Calculated properties

- magnesium indium titanium sulfide (MgInTiS4) (Imma): r²SCAN electron density of states mass 1.1 m_e, effective density of conduction states at 300 K 2.9e+19 per cm³, distance to the next conduction band of its spin 0.01 eV, hole mass 3.7 m_e, hole density of states mass 6.0 m_e, effective density of valence states at 300 K 3.7e+20 per cm³
- C9H12N2O6 (P1): r²SCAN+rVV10 electron density of states mass 12 m_e, effective density of conduction states at 300 K 9.9e+20 per cm³, distance to the next conduction band 0.07 eV, hole mass 20 m_e, hole density of states mass 9.1 m_e, effective density of valence states at 300 K 6.9e+20 per cm³
- Gd2Ti4O11 (C2/c): r²SCAN electron density of states mass 7.9 m_e, effective density of conduction states at 300 K 5.6e+20 per cm³, distance to the next conduction band of its spin 0.00 eV, hole mass 6.3 m_e, hole density of states mass 10 m_e, effective density of valence states at 300 K 8.2e+20 per cm³
- Al4V2O9 (P-3c1): r²SCAN+U electron density of states mass 6.2 m_e, effective density of conduction states at 300 K 3.9e+20 per cm³, distance to the next conduction band of its spin 0.00 eV, hole mass 5.4 m_e, hole density of states mass 6.9 m_e, effective density of valence states at 300 K 4.5e+20 per cm³
- Be2SrSi2O7 (Pmn2_1): r²SCAN electron density of states mass 0.46 m_e, effective density of conduction states at 300 K 7.9e+18 per cm³, distance to the next conduction band 1.19 eV, hole mass 4.1 m_e, hole density of states mass 6.5 m_e, effective density of valence states at 300 K 4.2e+20 per cm³
- C4H12CaO10 (P-1): r²SCAN+rVV10 electron density of states mass 5.5 m_e, effective density of conduction states at 300 K 3.3e+20 per cm³, distance to the next conduction band 0.01 eV, hole mass 5.7 m_e, hole density of states mass 7.0 m_e, effective density of valence states at 300 K 4.6e+20 per cm³
- RbAsPo2 (R-3m): r²SCAN+rVV10 electron density of states mass 0.084 m_e, effective density of conduction states at 300 K 6.1e+17 per cm³, distance to the next conduction band 1.57 eV, hole mass 0.86 m_e, hole density of states mass 4.6 m_e, effective density of valence states at 300 K 2.5e+20 per cm³
- SrMgSi2P4 (I-4): r²SCAN electron density of states mass 1.3 m_e, effective density of conduction states at 300 K 3.6e+19 per cm³, distance to the next conduction band 0.55 eV, hole mass 0.82 m_e, hole density of states mass 0.96 m_e, effective density of valence states at 300 K 2.4e+19 per cm³
- GeNb2O6 (Cc): r²SCAN electron density of states mass 6.7 m_e, effective density of conduction states at 300 K 4.4e+20 per cm³, distance to the next conduction band 0.18 eV, hole mass 2.0 m_e, hole density of states mass 3.3 m_e, effective density of valence states at 300 K 1.5e+20 per cm³
- calcium actinium niobium nitride (Ca2AcNbN4) (Pmn2_1): r²SCAN electron density of states mass 0.80 m_e, effective density of conduction states at 300 K 1.8e+19 per cm³, distance to the next conduction band 0.14 eV, hole mass 1.8 m_e, hole density of states mass 2.4 m_e, effective density of valence states at 300 K 9.1e+19 per cm³
- cesium praseodymium samarium sulfide (Cs2PrSmS4) (P2/m): r²SCAN+rVV10 electron density of states mass 1.2 m_e, effective density of conduction states at 300 K 3.2e+19 per cm³, distance to the next conduction band 0.00 eV, hole mass 1.0 m_e, hole density of states mass 1.9 m_e, effective density of valence states at 300 K 6.7e+19 per cm³
- C3H6N8Na2O4 (P-1): r²SCAN+rVV10 electron density of states mass 8.6 m_e, effective density of conduction states at 300 K 6.3e+20 per cm³, distance to the next conduction band 0.13 eV, hole mass 16 m_e, hole density of states mass 17 m_e, effective density of valence states at 300 K 1.7e+21 per cm³
- strontium gallium iodide (SrGa2I6) (R3): r²SCAN+rVV10 electron density of states mass 4.3 m_e, effective density of conduction states at 300 K 2.3e+20 per cm³, distance to the next conduction band 0.57 eV, hole mass 2.4 m_e, hole density of states mass 5.1 m_e, effective density of valence states at 300 K 2.9e+20 per cm³
- perovskite RhTbO3: r²SCAN electron density of states mass 6.4 m_e, effective density of conduction states at 300 K 4.1e+20 per cm³, distance to the next conduction band 0.00 eV, hole mass 2.5 m_e, hole density of states mass 2.6 m_e, effective density of valence states at 300 K 1.1e+20 per cm³
- LiPSe2 (Cc): r²SCAN electron density of states mass 1.2 m_e, effective density of conduction states at 300 K 3.4e+19 per cm³, distance to the next conduction band 1.54 eV, hole mass 0.82 m_e, hole density of states mass 1.9 m_e, effective density of valence states at 300 K 6.5e+19 per cm³
- Ga2Te2IBr (Cm): r²SCAN+rVV10 electron density of states mass 1.0 m_e, effective density of conduction states at 300 K 2.5e+19 per cm³, distance to the next conduction band 1.86 eV, hole mass 1.0 m_e, hole density of states mass 1.4 m_e, effective density of valence states at 300 K 4.1e+19 per cm³